| formula | space group | system | functional | result |
|---|---|---|---|---|
| La2RuFeSi4 | Amm2 | (010) surface, 4.2 Å film | DFT-r2SCAN | work function 3.60 eV |
| Be2 Cd1 S3 | Cc | - | DFT-PBEsol | CBM effective mass 0.43 mₑ |
| Hf3 N1 Zn3 | Fd3̄m | - | DFT-HSE06 | electronic DOS in a window of about ±0.4 eV centered on the Fermi energy 0.492 states/eV per atom |
| Ca4AuSnN2 | Amm2 | (110) surface, 4.3 Å film | DFT-PBEsol | surface energy 0.86 J m⁻² |